With r2SCAN with spin–orbit coupling, we obtain for Rb2BaCr2O8 [R-3m] a SOC-induced valence-band spin splitting of 0.00 meV, a VB spin-splitting coefficient α of 0.00 eV Å, a conduction-band spin splitting of 0.00 meV and a spin-splitting parameter α of the conduction band of 0.00 eV Å.
Calculations on Cd3ZnTe4 [P-43m] with r2SCAN+rVV10 yield an atomic volume of 33 A^3/atom.
With r2SCAN, we obtain for NaDySeS [R3m] an electron effective mass in the ab plane of 0.47 m₀ and a me*[001] of 0.71 m₀.
With r2SCAN+U+rVV10, we obtain for Mn3OCl5 [P-1] a theoretical electronic band gap of 0.8 eV.
Calculations on C17H18N2S2 [P-1] with r2SCAN+rVV10 yield a mean net atomic charge of C from Bader analysis of 0.10 e, a mean net atomic charge of H from Bader analysis of 0.05 e, a mean net atomic charge of N from Bader analysis of -1.27 e and a mean net atomic charge of S from Bader analysis of -0.04 e.
With HSE06, we obtain for C4H12BrN [P4/nmm] a theoretical electronic band gap of 6.1 eV.
With r2SCAN, we obtain for Mg4CoIn [Immm] a number of electrons in occupied 3d states per Co atom of 8.1, an occupied Co 3d band centre relative to EF of -1.86 eV, a number of electrons in occupied 5s states per In atom of 1.7, an occupied In 5s band centre relative to EF of -5.68 eV, a number of electrons in occupied 5p states per In atom of 3.7 and an occupied In 5p band centre relative to EF of -2.32 eV.
With r2SCAN+rVV10, we obtain for CuC10O2N2H8S2 [P-1] an electron DOS effective mass of 6.3 m₀, an effective conduction band density of states (300 K) of 4e+20 cm^-3, a CB1–CB2 separation within the CBM spin channel of 1.07 eV, a ΔE from CBM to opposite-spin CBM of 1.11 eV, a hole eff. mass of 6.1 m₀ and a valence-band density-of-states effective mass of 3.7 m₀.